Calculated properties

## monoclinic CsRu3O6 (No. 11)
DFT (r2SCAN) results
density: 5.32 g/cm³
energy above competing phases: 38 meV/atom
cohesive energy: 4.87 eV/atom
states at Fermi level: 0.36 per eV per atom

## Fe5AlSb2 (I4/mmm)
DFT (r2SCAN) results
density: 6.91 g/cm³
energy above competing phases: 119 meV/atom
cohesive energy: 3.99 eV/atom
states at Fermi level: 0.48 per eV per atom

## TlAuS2 (P4bm)
DFT (r2SCAN) results
density: 7.61 g/cm³
energy above competing phases: 11 meV/atom
cohesive energy: 3.11 eV/atom

## triclinic Be2V2O7 (No. 2)
r2SCAN+rVV10 results
density: 3.67 g/cm³
cohesive energy: 6.04 eV/atom

## Ta2CrFeC3 (Cm)
DFT (r2SCAN) results
density: 10.83 g/cm³
energy above competing phases: 94 meV/atom
cohesive energy: 7.00 eV/atom
states at Fermi level: 0.33 per eV per atom

## Mn5As4 (P-43m)
DFT (r2SCAN) results
density: 5.93 g/cm³
energy above competing phases: 108 meV/atom
cohesive energy: 3.40 eV/atom
states at Fermi level: 0.31 per eV per atom

## orthorhombic barium thiosilicate (Ba2SiS4) (No. 62)
r2SCAN+rVV10 results
density: 3.94 g/cm³
energy above competing phases: -36 meV/atom
cohesive energy: 5.00 eV/atom
lab value: density 3.936 g/cm³ (orthorhombic, single crystal, X-ray density)

## trigonal Zr20Sb12N3Te (No. 162)
DFT (r2SCAN) results
density: 7.68 g/cm³
energy above competing phases: 32 meV/atom
cohesive energy: 5.47 eV/atom
states at Fermi level: 0.40 per eV per atom

## cubic Cs2Pr6MgBr20 (No. 225)
r2SCAN+rVV10 results
density: 5.03 g/cm³
energy above competing phases: 78 meV/atom

## rhombohedral PtTe (No. 166)
rev-vdW-DF2 results
density: 11.57 g/cm³
energy above competing phases: -6 meV/atom
states at Fermi level: 0.49 per eV per atom

## triclinic Ni3Ta7O20 (No. 2)
DFT (r2SCAN) results
density: 8.70 g/cm³
energy above competing phases: 40 meV/atom
cohesive energy: 6.92 eV/atom

## rhombohedral K3Cu3P2 (No. 166)
DFT (r2SCAN) results
density: 3.32 g/cm³
energy above competing phases: -48 meV/atom
cohesive energy: 3.04 eV/atom

## cubic Ru3OsSi4 (No. 229)
DFT (r2SCAN) results
density: 10.11 g/cm³
energy above competing phases: 22 meV/atom
cohesive energy: 6.28 eV/atom
states at Fermi level: 0.12 per eV per atom

## cubic Be31InTe32 (No. 215)
DFT (r2SCAN) results
density: 5.01 g/cm³
energy above competing phases: 31 meV/atom
cohesive energy: 3.44 eV/atom
states at Fermi level: 0.00 per eV per atom

## tetragonal RbBaTa2Nb3O9 (No. 99)
DFT (r2SCAN) results
density: 7.91 g/cm³
energy above competing phases: 1 meV/atom
cohesive energy: 6.71 eV/atom
states at Fermi level: 0.18 per eV per atom

## monoclinic Zr3WReOsSi3 (No. 6)
DFT (r2SCAN) results
density: 10.50 g/cm³
cohesive energy: 6.86 eV/atom
states at Fermi level: 0.278 per eV per atom

## MnP-type rhodium silicide
DFT (r2SCAN) results
density: 7.96 g/cm³
energy above competing phases: -49 meV/atom
cohesive energy: 5.89 eV/atom
states at Fermi level: 0.27 per eV per atom
lab value: density 8.071 g/cm³ (MnP type, X-ray density)

## trigonal Li6HfZr2N6 (No. 162)
DFT (r2SCAN) results
density: 5.37 g/cm³
energy above competing phases: 1 meV/atom
cohesive energy: 5.06 eV/atom

## BeSc2Te4 (Pnma)
r2SCAN+rVV10 results
density: 5.13 g/cm³
energy above competing phases: 38 meV/atom
cohesive energy: 4.31 eV/atom

## hexagonal VRu2Os3 (No. 189)
DFT (r2SCAN) results
density: 16.62 g/cm³
energy above competing phases: 55 meV/atom
cohesive energy: 7.01 eV/atom
states at Fermi level: 1.02 per eV per atom

## monoclinic NiPdTe (No. 11)
r2SCAN+rVV10 results
density: 9.87 g/cm³
cohesive energy: 4.14 eV/atom
states at Fermi level: 0.691 per eV per atom

## triclinic RaBa16Bi7In7UO48 (No. 1)
r2SCANh results
density: 7.64 g/cm³
energy above competing phases: 25 meV/atom

## monoclinic ordered Ba2.5Sr0.5MgSi2O8 (No. 13)
DFT (r2SCAN) results
density: 5.01 g/cm³
energy above competing phases: 27 meV/atom
cohesive energy: 6.03 eV/atom

## monoclinic Pd3Cu2Au10 (No. 8)
DFT (r2SCAN) results
density: 16.44 g/cm³
energy above competing phases: 31 meV/atom
cohesive energy: 3.65 eV/atom
states at Fermi level: 0.29 per eV per atom

## MgGa2TeSe3 (P1)
r2SCAN+rVV10 results
density: 4.68 g/cm³
energy above competing phases: 23 meV/atom
cohesive energy: 3.47 eV/atom

## Lu2HfCO2 (P63/mmc)
DFT (r2SCAN) results
density: 12.17 g/cm³
cohesive energy: 6.84 eV/atom
states at Fermi level: 0.09 per eV per atom

## trigonal TiNi3Cu (No. 164)
DFT (r2SCAN) results
density: 8.38 g/cm³
energy above competing phases: 24 meV/atom
cohesive energy: 4.84 eV/atom
states at Fermi level: 0.19 per eV per atom

## tetragonal La6AgSb5 (No. 139)
DFT (r2SCAN) results
density: 6.53 g/cm³
energy above competing phases: 85 meV/atom
cohesive energy: 4.50 eV/atom
states at Fermi level: 0.42 per eV per atom

## TiPdGe (F-43m)
DFT (r2SCAN) results
density: 7.28 g/cm³
energy above competing phases: 64 meV/atom
cohesive energy: 4.89 eV/atom

## triclinic Li2CaMo6Se8 (No. 1)
DFT (r2SCAN) results
density: 5.94 g/cm³
energy above competing phases: 11 meV/atom
cohesive energy: 4.42 eV/atom

## tetragonal In2TeSe2 (No. 109)
r2SCAN+rVV10 results
density: 5.05 g/cm³
energy above competing phases: 9 meV/atom
cohesive energy: 3.22 eV/atom

## orthorhombic Y2GaS (No. 63)
r2SCAN+rVV10 results
density: 5.22 g/cm³
energy above competing phases: 2 meV/atom
cohesive energy: 5.26 eV/atom
states at Fermi level: 0.38 per eV per atom